{"compound": "ZrLi4S4", "space_group": "I-42m, no. 121", "method": "r2SCAN", "mean electron effective mass [m_e]": 0.77}
{"compound": "CdSnBe2Te4", "space_group": "C2", "method": "HSE06", "mean electron effective mass [m_e]": 0.25}
{"compound": "C3H6N10O3", "space_group": "P1, no. 1", "system": "at p = 4 GPa", "method": "rVV10", "remark": "doubtful", "mean electron effective mass [m_e]": 4.67}
{"compound": "W3MoBa6O18", "space_group": "R3, no. 146", "method": "r2SCAN", "mean electron effective mass [m_e]": 5.16}
{"compound": "RbFr3BrCl3", "space_group": "Amm2, no. 38", "method": "mBEEF", "mean electron effective mass [m_e]": 0.40}
{"compound": "Zr3Sr2O8", "space_group": "C2/m, no. 12", "system": "at p = 4 GPa", "method": "PBEsol", "mean electron effective mass [m_e]": 1.18}
{"compound": "C5H12N2S", "space_group": "P21/c, no. 14", "system": "at p = 2 GPa", "method": "r2SCAN+D4", "remark": "doubtful", "mean electron effective mass [m_e]": 3.55}
{"compound": "AlSbSiS", "space_group": "P3m1, no. 156", "method": "r2SCAN+D3(BJ)", "mean electron effective mass [m_e]": 0.48}